At the OFR2 level, germanium substituting for lead (14-fold site) in Li8Pb3 in C2/m, #12 (substituted fraction x = 1/9) shows a density of states within about 0.4 eV of the Fermi level of 0.235 states/eV per atom.

At the PET-OMat-S (machine-learned potential) level, LaCoPdP2 in P4/nmm shows a volume of 16.3 Å³/atom.